Calculated properties

r2SCAN+D3(BJ) run on orthorhombic LiInSSe in I212121, orthorhombic, +3% strain applied along the [100] axis finished: volume = 24.2 Å³/atom
HSE06 run on monoclinic BiSbTe3 in P21/m, monoclinic finished: lattice constant a = 7.556 Å, lattice constant b = 4.311 Å, lattice constant c = 11.46 Å, density = 6.480 g/cm³, mean distance to the nearest neighbour = 2.985 Å, β of the conventional cell = 101.6 °
LDA run on rhombohedral BaPdZn2 in R-3m, rhombohedral finished: formation energy = -0.41 eV/atom
HSE06 run on orthorhombic Cu2In4SbAsTe4 in C222, orthorhombic finished: volume = 31.0 Å³/atom